Simulation summary

Tl2In2BrCl5 [P1]
functional: r2SCAN
hole conductivity effective mass (directional harmonic mean): 1.041 m0
G_H: 3.25 GPa
modulus of elasticity (Hill average): 9.06 GPa
maximum phonon frequency at Γ (simulation cell): 252.4 cm-1
Poisson's ratio (Hill): 0.395
longitudinal wave speed c_L in a polycrystal: 2.024 km/s